{"compound": "trigonal AuPd2Mg6", "space_group": "P-3m1", "method": "r2SCAN", "mean Bader charge on magnesium atoms [e]": 1.47, "mean Bader charge on palladium atoms [e]": -3.24, "mean Bader charge on gold atoms [e]": -2.35}
{"compound": "monoclinic NbTl2Br4Cl2", "space_group": "C2/m", "method": "HSE06", "size of the largest magnetic moment inside any niobium atomic sphere [μ_B]": 0.61}